First-principles data

When the ligand transfer F* + Zn(CH3)2 → CH3* + ZnF(CH3), which hands CH3 to a top Zn atom (originally bonded to 5 F) on ZnF2 (110) surface (1.65 nm² surface cell) is calculated with r2SCAN+rVV10, the C-Zn separation at the saddle point (bond formed in the reaction) is 2.02 angstrom, the Zn-F separation at the saddle point (bond formed in the reaction) is 2.76 angstrom, the zinc-carbon distance in the transition-state geometry, for the bond that breaks is 2.26 angstrom and the lower limit of the imaginary vibrational frequency at the transition state is 23 cm^-1.